[r2SCAN+rVV10//rev-vdW-DF2] reaction Rh(hfac)(CO)2* + O* → Rh(CF3C(O)CC(CF3)O)(CO)2* + OH* on Rh(100), hfac: hexafluoroacetylacetonate (remark: the same calculation in rev-vdW-DF2 missed its lab check; the barrier may be too low, as DFT didn't follow the whole path): energy barrier measured from the isolated adsorbed reactants = 1.28 eV
[r2SCAN+rVV10//rev-vdW-DF2] the reaction ZrI4* + Al* → ZrI3* + AlI* on Al-terminated D023-ZrAl3(110) (remark: the same calculation in rev-vdW-DF2 missed its lab check; the saddle is only one stage's, and another may be higher; DFT didn't follow the whole path): energy barrier measured from the isolated adsorbed reactants = 0.71 eV
[RPBE//rev-vdW-DF2] reaction IrCp(CO)2* + H* → Ir(CO)2* + CpH* on Ir(211) precovered with 5.5 H per nm², slab cell with a surface area of 1.82 nm² (remark: an adsorbate's ring lies on the surface, and has nearly left its metal; the barrier may be too low, as DFT didn't follow the whole path; only an estimate, as no saddle converged): energy barrier measured from the isolated adsorbed reactants = 1.10 eV